Computed values

Within LAK on r²SCAN geometries, an O atom (bonded to 3 In and 1 Ga; 2.86 Å from the defect) at an O vacancy holding two H (charge 0; as two H on metals; the missing O was bonded to 2 Ga and 1 Zn; nearest metals Ga at 1.9 Å, Zn at 2.1 Å, Ga at 2.2 Å, In at 3.4 Å and Ga at 3.7 Å) in InGaZnO<sub>4</sub> (amorphous, low density, 5.24 g/cm³) (remark: such values missed their lab check; a learned potential made the glass) is found to have a ¹⁷O C_Q of 2.33 MHz.